{"compound": "A-lanthanum sesquioxide", "system": "Al(La)-V(O) pair, charge -2, spin 1, on the O site with 4 La at a mean 2.39 Å, about C1 symmetry, nucleus: La with 6 O at 2.35 to 2.84 Å, 3.83 Å from the atom with the most spin", "method": "hybrid DFT (HSE06)", "remark": "hardly checked against measurements for such a metal; the ground state is unsure; probably depends on the cell's size; the orbital term is left out, and may be large; the isotropic part lacks core polarization", "¹³⁹La isotropic hyperfine coupling constant [MHz]": 58.1, "anisotropic ¹³⁹La hyperfine coupling constant b (A∥ = a + 2b) [MHz]": 2.75}